| compound | symmetry | case | method | remark | result |
|---|---|---|---|---|---|
| Pnma GeS(100) on Pnma MgB4(100) | - | - | r2SCAN+rVV10 with HSE06 band edges | - | valence offset (film less substrate) -1.29 eV; conduction offset (film less substrate) -0.26 eV |
| orthorhombic CsCu₂Cl₃ | Cmcm, no. 63 | mobile holes (h⁺) | HSE06 + SOC | The holes are so heavy that they may hop rather than move in bands, which the calculation assumes | Seebeck coefficient at 900 K (doping 1e+18 per cm³) 872 μV/K; Seebeck coefficient at 900 K (doping 1e+19 per cm³) 673 μV/K; Seebeck coefficient at 900 K (doping 1e+20 per cm³) 475 μV/K; Seebeck coefficient at 900 K (doping 1e+21 per cm³) 278 μV/K |
| Li4GeO4 | Cmcm | holes | HSE06 + SOC | - | Seebeck coefficient at 300 K (doping 1e+18 per cm³) 651 μV/K; Seebeck coefficient at 300 K (doping 1e+19 per cm³) 454 μV/K; Seebeck coefficient at 300 K (doping 1e+20 per cm³) 270 μV/K; Seebeck coefficient at 300 K (doping 1e+21 per cm³) 151 μV/K |
| Y3IrPtAgIn3 | P-6 | - | r2SCAN | - | field gradient Vzz (Ir) 41.6 ×10²¹ V/m²; field gradient's asymmetry (Ir) 0.00; quadrupole coupling size (Ir) 822 MHz; highest NQR line (Ir) 411 MHz |
| Sr2Ir2AlSi | P4mm | 193Ir Mössbauer spectrum | r2SCAN | - | quadrupole splitting (Ir) 2.06 mm/s; field gradient Vzz (Ir) 13.3 ×10²¹ V/m²; field gradient's asymmetry (Ir) 0.24 |
| tetragonal V₄MnIr₅ | P4/mmm, no. 123 | - | r2SCAN | - | net magnetic moment 0.3 μB/atom |
| tetragonal YHf₂Ir₂ | I4/mmm, no. 139 | - | r2SCAN | - | field gradient Vzz (Ir) -14.7 ×10²¹ V/m²; field gradient's asymmetry (Ir) 0.00; quadrupole coupling size (Ir) 290 MHz; highest NQR line (Ir) 145 MHz |
| rhombohedral Cs₈Au₃HBr₄ | R-3m, no. 166 | - | r2SCAN+rVV10 | - | field gradient Vzz (Au) -0.83 ×10²¹ V/m²; field gradient's asymmetry (Au) 0.88; quadrupole coupling size (Au) 11.0 MHz; highest NQR line (Au) 6.17 MHz |